First-principles data

| Formula | Theory | Valence band lineup (film measured from the substrate) [eV] | Conduction band lineup (film measured from the substrate) [eV] |
|---|---|---|---|
| Ag2BaGeS4(001) [I-42m]/SnO2(100) [P42/mnm] junction | r2SCAN+rVV10 with HSE06 band edges | 3.04 | 1.81 |
| P-3c1 Mg4Ta2O9(0001) on F-43m AlSb(111)A, fit 2 | r2SCAN+rVV10 with HSE06 band edges | -4.16 | 0.173 |
| ZrOS(110) [P213]/SnO2(100) [P42/mnm] junction | r2SCAN+rVV10 with HSE06 band edges | 1.97 | 2.60 |
| Sr2SnS4(100) [Ama2]/Ba3SiO5(112) [I4/mcm] junction | r2SCAN+rVV10 with HSE06 band edges | -1.03 | -2.39 |
| NaYS2(10-14) [R-3m]/BaS(100) [Fm-3m] junction | r2SCAN+rVV10 with HSE06 band edges | -0.0115 | 0.105 |
| SrN6(001) [Fddd]/ZnGa2Te4(100) [I-4] junction | r2SCAN+rVV10 with HSE06 band edges | -1.98 | 1.39 |
| Ba3MgNb2O9(01-11) [P-3m1]/BaSnO3(100) [Pm-3m] junction | r2SCAN+rVV10 with HSE06 band edges | -0.0500 | 1.62 |
| LaScO3(001) [Pnma]/BaZrO3(110) [Pm-3m] junction | r2SCAN+rVV10 with HSE06 band edges | 0.159 | 1.32 |